Simulation summary

With HSE06 ΔSCF on r²SCAN+rVV10 geometries, we obtain for an O atom (in C6O6W; bonded to C, and to Hf of the surface) of reacted W(CO)6 (turned into C6H2NO6W (with NH2 from the slab, on Hf)) on aminated m-HfO<sub>2</sub>(001) (3.8 μ-NH<sub>2</sub> nm⁻², 3.8 μ-OH nm⁻²) (adsorbate coverage of 0.95 per nm²) (remark: its lab check passed, but had no case like this; the surface is metastable, as it has a lower form; other products may be lower) an O 1s BE (vs. E<sub>vac</sub> of the adsorbate-free surface, one-point calibration to experiment) of 537.54 eV and an O 1s CLS relative to the substrate component of 2.84 eV.
Calculations on a surface O atom (bonded to H and Al, and to Nb of the adsorbate; donating 2 H bonds to O; 0.2 Å above the adsorbate-free surface's top heavy atom) beside intact adsorbed Nb(OEt)5 on hydroxylated α-Al2O3(0001), with 15.3 bridging OH per nm² (coverage 0.73 per nm²) with PBEsol ΔSCF on r²SCAN+rVV10 geometries (remark: its lab check passed, but had no case like this) yield an O 1s BE (vs. E<sub>vac</sub> of the adsorbate-free surface, one-point calibration to experiment) of 535.91 eV and an O 1s CLS relative to the substrate component of 1.57 eV.
With r²SCAN ΔSCF on r²SCAN+rVV10 geometries, we obtain for a surface O atom (bonded to Si, and to Cr of the adsorbate; 0.4 Å below the adsorbate-free surface's top heavy atom) beside the adsorbed product of the step O-H* + CrO2Cl2 → O-CrO2Cl* + HCl on α-cristobalite SiO2(101) with 4.9 single silanols per nm² (coverage 0.61 per nm²) (remark: its lab check passed, but had no case like this; the product may have lower forms; less sure, as electrons probably drifted into a level that the hole pulls down) an O 1s BE (vs. E<sub>vac</sub> of the adsorbate-free surface, one-point calibration to experiment) of 538.21 eV, an O 1s CLS relative to the substrate component of 0.24 eV and an O 1s core-level shift from the substrate line (final-state part only) of -1.04 eV.